DFT results

OsNiRaO6 (space group P312, no. 149); r2SCAN+U; electron effective mass in the ab plane 1.1 m₀; m_e* along c 1.5 m₀
C4H8ClNO2S (space group P21/c, no. 14); r2SCAN+rVV10; electron effective mass m_e* along the b direction 4.7 m₀; m_e* along c 6.4 m₀
C26H19N3O6 (space group C2); r2SCAN+rVV10; m_e* along c 1.9 m₀
Cu3P4O14 (space group P-1, no. 2); DFT-r2SCAN; electron effective mass m* along a direction tilted 25° from the reciprocal axis a* 3.6 m₀; electron effective mass at 12° from [111] 6.0 m₀; m_e* at 17° from the (010) plane normal 20 m₀
NaCeON (space group R-3m); DFT-r2SCAN; electron effective mass in the ab plane 22 m₀
Na3Mg2NpO6 (space group C2/m); DFT-r2SCAN; electron effective mass m_e* along the b direction 7.1 m₀; effective mass of electrons along the crystallographic a axis 7.2 m₀; electron effective mass perpendicular to the ab plane 49 m₀
PtGd2RaO5 (space group P4/mbm, no. 127); DFT-r2SCAN; electron effective mass in the ab plane 2.6 m₀; m_e* along c 1.5 m₀
InFeLa2O6 (space group P21/c, no. 14); r2SCAN+U; electron effective mass at 4° from c* 23 m₀; electron effective mass m_e* along the b direction 26 m₀; effective electron mass at 4° to the a direction 28 m₀
LaPI (space group C2/m, no. 12); r2SCAN+rVV10; electron effective mass m_e* along the b direction 0.91 m₀; electron effective mass at 16° from [10−1] 1.3 m₀; electron effective mass at 6° from [101] 3.6 m₀
Ag8GeS6 (space group Pmn21, no. 31); DFT-r2SCAN; electron effective mass m_e* along the b direction 0.14 m₀; m_e* along c 0.14 m₀; effective mass of electrons along the crystallographic a axis 0.16 m₀
C9H19B10N (space group P-1); r2SCAN+rVV10; electron effective mass at 10° from [1−11] 7.8 m₀; electron effective mass at 23° from the b axis 10 m₀; electron effective mass at 19° from [10−1] 14 m₀
MgLiNaO2 (space group P3m1, no. 156); DFT-r2SCAN; electron effective mass in the ab plane 0.43 m₀; m_e* along c 0.39 m₀
HgLiI (space group Cmcm, no. 63); r2SCAN+rVV10; effective mass of electrons along the crystallographic a axis 0.27 m₀; m_e* along c 1.0 m₀
MnZn4S5 (space group P3m1, no. 156); DFT-r2SCAN; electron effective mass in the ab plane 2.2 m₀; m_e* along c 22 m₀
PuAgSe2 (space group P-421m, no. 113); r2SCAN+rVV10; electron effective mass in the ab plane 3.6 m₀; m_e* along c 5.7 m₀
AuK2H3 (space group C2/c, no. 15); DFT-r2SCAN; electron effective mass along a direction 8° from [001] 0.23 m₀; electron effective mass m_e* along the b direction 0.82 m₀; electron effective mass m* along a direction tilted 8° from the reciprocal axis a* 0.86 m₀